DFT results

DD-RSH-CAM run on zinc-blende GaSb (#216), interstitial Ru atom (Ruᵢ) (remark: a lower state may be missing; this method missed its lab check) finished: only stable charge = 0.00 e
HSE06 run on 4H-SiC, Hf replacing Si (Hf_Si), at the 2a Wyckoff position with 4 C nearest neighbours, average distance 1.88 Å finished: only stable charge = 0.00 e
DD-RSH-CAM run on zinc-blende AlAs (F-43m), Sc on Al's site finished: only stable charge = 0.00 e
HSE06 run on B3 AlSb, P replacing Sb (P_Sb) finished: only stable charge = 0.00 e
DD-RSH-CAM run on diamond-cubic Ge (Fd-3m), interstitial Pd (remark: a lower state may be missing; a further charge may be stable; this method missed its lab check) finished: only stable charge = 0.00 e
DD-RSH-CAM run on zinc-blende InAs (#216), B replacing In (B_In) (remark: this method missed its lab check) finished: only stable charge = 0.00 e
r2SCAN+rVV10 with HSE06 band edges run on 2H-MoS₂ (#194), W replacing Mo (W_Mo) (remark: a further charge may be stable) finished: only stable charge = 0.00 e
HSE06 run on rhombohedral Sb₂Te₃, Al replacing Sb (Al_Sb) (remark: a further charge may be stable; this method missed its lab check) finished: only stable charge = 0.00 e
HSE06 run on wurtzite InN, Al replacing In (Al_In) (remark: this method missed its lab check) finished: only stable charge = 0.00 e
DD-RSH-CAM run on zinc-blende GeSi, interstitial O atom (Oᵢ) (remark: a further charge may be stable; a lower state may be missing; this method missed its lab check) finished: only stable charge = 0.00 e
r2SCAN with HSE06 band edges run on rhombohedral BaTiO₃ (#160), H replacing O (H_O) (remark: a further charge may be stable; this method missed its lab check) finished: only stable charge = 1 e
HSE06 run on ZB GaAs, B replacing Ga (B_Ga) finished: only stable charge = 0.00 e